Simulation summary

According to HSE, KSnS3 (No. 2) has a calculated minimum direct band gap of 2.47 eV, a calculated band gap in the presence of spin-orbit coupling of 2.30 eV and a calculated smallest direct gap including spin–orbit coupling (SOC) of 2.48 eV.

According to r²SCAN, BaCa2(PO4)2 (No. 148) has a per-atom electron population of the occupied Ba(5p) states of 5.9, a centroid of the occupied Ba 5p PDOS (E_VBM = 0) of -9.58 eV, a per-atom electron population of the occupied P(3p) states of 1.0, a centroid of the occupied P 3p PDOS (E_VBM = 0) of -4.67 eV, a per-atom electron population of the occupied O(2p) states of 5.2 and a centroid of the occupied O 2p PDOS (E_VBM = 0) of -2.32 eV.

According to r²SCAN, Mg2CoSn (P63/mmc) (remark: metallic, and in good metals electrons carry most of the heat) has a Pugh's ratio B/G of 1.58, a longitudinal elastic wave velocity (vl) of 5.06 km/s, a shear wave velocity of 2.96 km/s, a mean sound speed of 3.29 km/s, a TD of 372 K and a minimal lattice thermal conductivity (k_min) of 0.88 W m⁻¹ K⁻¹.

At the r²SCAN level, Ho8CoIn3 (No. 186) shows a per-atom electron population of the occupied Ho(5d) states of 2.1, a barycentre of the filled part of the Ho 5d band referenced to the Fermi energy of -1.59 eV, a per-atom electron population of the occupied Co(3d) states of 7.8, a barycentre of the filled part of the Co 3d band referenced to the Fermi energy of -1.74 eV, a per-atom electron population of the occupied In(5s) states of 1.2 and a barycentre of the filled part of the In 5s band referenced to the Fermi energy of -5.91 eV.